Calculated properties

ordered AlP0.5As0.5 [Cm, no. 8], V_P (q = 0) defect (site 1 of 3), 36-atom host supercell, chemical potentials taken from the elemental phases by PW91 (remark: doubtful: it includes the strain energy of another functional's geometry) → energy of formation 4.09 eV
Cu2CdSnO4 [P312, no. 149], V_O (q = 0) defect (4-fold site), 24-atom host supercell, chemical potentials taken from the elemental phases by DFT (PBE) (remark: doubtful: it includes the strain energy of another functional's geometry) → energy of formation 2.89 eV